{"formula": "monoclinic AlGa2Ir2LaY", "sg": "Cm, No. 8", "case": "1/1 superlattice", "xc": "MACE-MPA-0 (machine-learned potential)", "formation energy [eV per atom]": -0.8}
{"formula": "Ba3STeSe", "sg": "P2/c", "case": "2 + 2 superlattice", "xc": "PET-OMAD-S (machine-learned potential)", "bulk modulus [GPa]": 37}
{"formula": "orthorhombic AsPS4Sc6", "sg": "Pmmm, No. 47", "case": "1/1 superlattice", "xc": "DFT (LDA)", "density of states within about 0.4 eV of the Fermi level [states/eV per atom]": 0.451}
{"formula": "orthorhombic FeMnNi3Pt", "sg": "Pmmm, No. 47", "case": "1/1 superlattice", "xc": "DFT (r2SCAN)", "magnetic moment [μB per atom]": 1.5}
{"formula": "trigonal MgPbSnTe3", "sg": "P3m1, No. 156", "xc": "DFT-PBEsol", "lattice constant a [Å]": 4.407, "lattice constant c [Å]": 10.78, "density [g/cm³]": 6.711, "mean distance to the nearest neighbour [Å]": 3.071, "mean distance from Te to its 6 nearest neighbours [Å]": 3.118}
{"formula": "Nb2CrIr", "sg": "P4/mmm", "xc": "DFT-PBEsol", "volume [Å³ per atom]": 15}
{"formula": "hexagonal CoLa2Ni", "sg": "P-6m2, No. 187", "case": "2/2 superlattice", "xc": "MVS", "density of states within about 0.4 eV of the Fermi level [states/eV per atom]": 0.832}
{"formula": "tetragonal CuIrTi2Zr2", "sg": "P4/mmm, No. 123", "case": "1/1 superlattice", "xc": "HISS", "calculated band gap [eV]": 0.0}
{"formula": "AgIn2", "sg": "P63/mmc", "xc": "r²SCAN+SOC", "density of states within about 0.4 eV of the Fermi level [states/eV per atom]": 0.334}
{"formula": "BaCaPb", "sg": "Pnma", "xc": "DFT (r2SCAN)", "formation energy [eV per atom]": -0.8}
{"formula": "TiZnMg2", "sg": "P4/mmm", "xc": "RPA@r²SCAN", "remark": "doubtful: it includes the strain energy of another functional's geometry", "formation energy [eV per atom]": 0.0}
{"formula": "trigonal CNbZr", "sg": "P3m1, No. 156", "case": "3/3 superlattice", "xc": "PET-OMat-S (machine-learned potential)", "volume [Å³ per atom]": 16}
{"formula": "hexagonal Cu3Ir2Ru3", "sg": "P-6m2, No. 187", "case": "1/1 superlattice", "xc": "DFT-PBEsol", "formation energy [eV per atom]": 0.2}
{"formula": "orthorhombic Sn2Ta3Zr", "sg": "Fmm2, No. 42", "xc": "LAK", "density of states within about 0.4 eV of the Fermi level [states/eV per atom]": 0.598}
{"formula": "HgCu2SbSe2S2", "sg": "Fmm2", "case": "1 + 1 superlattice", "xc": "WC", "reflectance at 589 nm [%]": 37.60, "refractive index at 589 nm": 3.270, "extinction coefficient at 589 nm": 1.652, "refractive index at 193 nm": 1.662, "extinction coefficient at 193 nm": 1.966}
{"formula": "tetragonal CuGaHg2S4", "sg": "I-42m, No. 121", "xc": "DFT-PBEsol", "formation energy [eV per atom]": -0.4}